Computed values

compound	space group	system	functional	electronic density of states near the Fermi level (within about 0.2 eV) [states/eV per atom]
TaSn3S2Se6	P2/m	sheet, 2 layers	r2SCAN+D3(BJ)	0.148
RuCu₂Al₃	P4/mmm, no. 123	-	r2SCAN+rVV10	0.176